First-principles data

Compound & Space group & Functional & Result \\
\hline
C2H12FN6O3P & Cm, no. 8 & r²SCAN+rVV10 & effective electron mass in the b direction 0.97 m0; me* at 3° from a 0.98 m0; electron mass 3° off the ab-plane normal 1.2 m0 \\
MnScInS3 & Pnma & r2SCAN & number of electrons in occupied 3d states per Mn atom 5.3; centroid of the occupied Mn 3d PDOS (E_VBM = 0) -3.17 eV; number of electrons in occupied 3d states per Sc atom 1.6; number of electrons in occupied 5s states per In atom 1.6; centroid of the occupied In 5s PDOS (E_VBM = 0) -3.71 eV; number of electrons in occupied 5p states per In atom 1.4 \\
Zr6FeAl2H10 & P-62c & r2SCAN & number of electrons in occupied 4d states per Zr atom 3.1; normalized first moment of the occupied Zr 4d projected density of states about EF -2.86 eV; number of electrons in occupied 3d states per Fe atom 6.9; normalized first moment of the occupied Fe 3d projected density of states about EF -2.14 eV; number of electrons in occupied 3p states per Al atom 2.3; normalized first moment of the occupied Al 3p projected density of states about EF -2.27 eV \\
Zr-Cr compound ZrCr2 & Cmcm, no. 63 & r2SCAN & C44 46.5 GPa; C55 52.4 GPa; C66 39.6 GPa \\